{"formula": "Ru", "sg": "P63/mmc", "case": "K on Ru's site", "xc": "PBEsol on r2SCAN geometries", "remark": "not checked against measurements", "E_sol(K) vs. bulk K [eV]": 6.63}
{"formula": "fluorinated monoclinic HfO2(001) surface with 7.6 bridging F atoms per nm²", "case": "C atom (bonded to H and 2 C; one of 3 alike) of intact adsorbed pyridine, surface coverage 0.95 nm⁻²", "xc": "r2SCAN ΔSCF on r2SCAN+rVV10 geometries", "remark": "its lab check passed, but had no case like this; one of several forms of this termination; the surface is metastable, as it has a lower form", "C 1s binding energy (referenced to the vacuum level of the adsorbate-free surface, calibrated to one measured line) [eV]": 291.17}
{"formula": "bare θ-TaN(0001), ending in Ta", "case": "ordered monolayer of the carboxylic acid C5H10O2 (R-COOH → RCOO* + ½ H2, R = butyl), 4.48 molecules per nm², 1 per cell", "xc": "r2SCAN+rVV10 on rev-vdW-DF2 geometries", "remark": "not checked against measurements; the uncoated surface has a lower, rebuilt form; a carboxylate has bent over, and binds through its carbon too", "grafting energy per molecule from the vapour onto the ungrafted surface (favourable when negative) [eV]": -3.60}
{"formula": "luzonite Ga0.75Al0.25As", "case": "niobium replacing gallium, ordered alloy, at the chemical-potential limit that minimizes the defect formation energy, μ_Nb = -1.35 eV and μ_Ga = -0.67 eV referenced to the elements", "xc": "r2SCAN with HSE06 band edges", "remark": "not checked against measurements", "formation energy E_f of the defect with charge +2 for a Fermi level at the top of the valence band [eV]": 1.91, "formation energy E_f of the defect with charge +1 for a Fermi level at the top of the valence band [eV]": 1.93, "formation energy E_f of the defect with charge 0 for a Fermi level at the top of the valence band [eV]": 2.38, "formation energy E_f of the defect with charge -1 for a Fermi level at the top of the valence band [eV]": 4.28, "E_form (E_F at midgap) [eV]": 2.38}
{"formula": "InMe3 adsorbed on GaN(10-10), with one NH2 on each top Ga and one H on each top N", "case": "intact molecule, surface coverage 1.01 nm^-2", "xc": "r2SCAN+rVV10", "total Bader charge summed over the adsorbate atoms, net of nuclear charge [e]": -0.09, "VL shift upon adsorption [eV]": 0.78}
{"formula": "H adatom on Os(0001)", "xc": "transition-state theory on RPBE with r2SCAN+rVV10's prefactor", "remark": "the same calculation in r2SCAN+rVV10 missed its lab check on barriers", "jump rate per path along the easiest diffusion direction at 25 °C [s⁻¹]": 3.4e+11, "jump rate per path along the easiest diffusion direction at 100 °C [s⁻¹]": 7.2e+11}
{"formula": "cubic Sc2O3", "sg": "Ia-3", "case": "Zr on Sc's site next to a vacancy of O, charge -1, on the Sc site with 6 O at 2.08 to 2.16 Å", "xc": "r2SCAN", "remark": "such values missed their lab check, which had only other elements", "initial-state Sc 2p BE shift vs. pristine bulk (one atom, 2.6 Å from defect center) [eV]": -0.59, "initial-state Sc 2p BE shift vs. pristine bulk (one atom, 2.7 Å from defect center) [eV]": -0.91, "initial-state Sc 2p BE shift vs. pristine bulk (one atom, 2.8 Å from defect center) [eV]": -0.57, "initial-state Sc 2p BE shift vs. pristine bulk (one atom, 3.5 Å from defect center) [eV]": -0.42, "initial-state Sc 2p BE shift vs. pristine bulk (one atom at 3.6 Å from the defect center, lower-valued of 2 distinct environments there) [eV]": -0.61, "initial-state Sc 2p core-level shift (CLS, binding-energy scale) from pristine bulk for one atom in the shell 3.6 Å from the defect center, higher in value of the shell's 2 site classes [eV]": -0.14}
{"formula": "otherwise H-saturated Si(110) surface", "case": "band of the umbrella of GeH3 bonded to Si (2 modes per cell) at the reacting site after the step Ge2H6(g) → GeH3* + GeH3* (at two top atoms that face each other across a trough (bare Si and bare Si)), computational cell 1.3 nm² in area", "xc": "r2SCAN+rVV10", "remark": "the product may have lower forms", "intensity-weighted ⟨ν̃_harm⟩ [cm-1]": 775, "harmonic wavenumber after deuteration (H → D) [cm-1]": 556}
{"formula": "gaseous La(NH2)(OiPr)2", "case": "name: amidodiisopropoxolanthanum", "xc": "G0W0@ωB97X-D3(BJ)//ωB97X-D3(BJ)", "remark": "not checked against measurements", "binding energy of occupied level 7, counted from the highest, with levels of like energy grouped [eV]": 12.7, "binding energy of occupied level 8, counted from the highest, with levels of like energy grouped [eV]": 13.5, "binding energy of occupied level 9, counted from the highest, with levels of like energy grouped [eV]": 14.3, "binding energy of occupied level 10, counted from the highest, with levels of like energy grouped [eV]": 14.7, "binding energy of occupied level 11, counted from the highest, with levels of like energy grouped [eV]": 14.9, "binding energy of occupied level 12, counted from the highest, with levels of like energy grouped [eV]": 15.6}
{"formula": "GaAs (F-43m) with Sc on 1.56% of the Ga sites (3.4×10²⁰ cm⁻³)", "case": "periodic array of neutral dopants, at the undoped r2SCAN lattice, no spin-orbit coupling", "xc": "r2SCAN", "remark": "not checked against measurements", "mean E − E_VBM of the Sc d level in the CB [eV]": 1.87, "onset of the Sc d band within the conduction band, measured from the valence band top [eV]": 1.63, "energy above the valence band edge of the top of the Sc d level in the conduction band [eV]": 2.22, "filling factor of the Sc d level inside the conduction band (CB) [%]": 0.0, "Sc weight (Sc d level in CB) [%]": 51}
{"formula": "cubic SiC", "sg": "F-43m, no. 216", "case": "undissociated screw dislocation with interstitial Li at its core,, Burgers vector 1/2⟨110⟩, line along ⟨110⟩, core structure: glide set, reconstructed with a double period, one defect per 12.3 Å of line", "xc": "r2SCAN", "remark": "not checked against measurements", "(+1/0) transition level above the bulk valence band maximum for the defect at the dislocation core [eV]": 1.18, "(0/-1) transition level above the bulk valence band maximum for the defect at the dislocation core [eV]": 1.69}
{"formula": "bare β-Si3N4(0001)", "case": "surface N atom (bonded to 2 Si, and to Hf of the adsorbate; 0.2 Å below the adsorbate-free surface's top heavy atom; one of 3 alike) beside intact adsorbed HfCp(NMe2)3, coverage 0.67 per nm²", "xc": "HSE06 ΔSCF on r2SCAN+rVV10 geometries", "remark": "its lab check passed, but had no case like this; the surface is metastable, as it has a lower form; partly dissociated, with a bond stretched by over 18%; at best metastable, as a reacted form is lower", "N 1s binding energy (referenced to the vacuum level of the adsorbate-free surface, calibrated to one measured line) [eV]": 401.99, "nitrogen 1s core-electron binding energy shift (ΔCEBE) from the same level in the substrate [eV]": -0.67}